Computed values

When HBr adsorbed on the Mo(110) surface precovered with 3.6 × 10^14 Br atoms/cm² (1.12 nm² of surface per periodic cell) is calculated with rev-vdW-DF2, the shortest Br-Mo distance (adsorbate Br, surface Mo) is 2.73 Å and the bromine–hydrogen bond length in the adsorbate is 1.51 Å.